Calculated properties

- TiTaPtAl3 in Amm2, (1 1 0)-oriented surface, film thickness 8.2 Å: r²SCAN+SOC work function 4.24 eV
- Mn3Rh, slab cut parallel to the (111) plane, with a thickness of about 8 Å: BLYP work function 4.38 eV
- YFe4Ge2, slab cut parallel to the (100) plane, roughly 7 Å in thickness, outermost Ge sites occupied by Pb: AM05 work function 3.95 eV
- V4ZnGeC2 in P-6m2, (11-20)-oriented surface, film thickness 7.3 Å: GGA-PBEsol work function 3.99 eV
- BaRuP in P4/nmm, (1 0 0)-oriented surface, film thickness 6.0 Å: vdW-DF2 work function 3.28 eV
- NbPd in C2/m, (1 0 0)-oriented surface, film thickness 4.5 Å: DFT-LDA work function 4.66 eV
- HfCo4Ge6 in I-42m, (0 0 1)-oriented surface, film thickness 8.5 Å: r²SCAN work function 5.06 eV
- YNi4Sn6 in I-42m, (001) surface, 9.3 Å film: optPBE-vdW work function 4.61 eV
- Ge3Te4 in R-3m, two-dimensional (2D) nanosheet, 1-layer: r²SCAN (remark: doubtful) work function 4.88 eV
- RuAgCu2 in P3m1, (11-20)-oriented surface, film thickness 5.3 Å: GGA-PBEsol work function 4.46 eV
- In8Al in I4/mmm, (100) surface, 5.1 Å film: GGA-PBEsol work function 4.16 eV
- TiMo3 in Cmmm, (010) surface, 11.2 Å film: BEEF-vdW work function 4.67 eV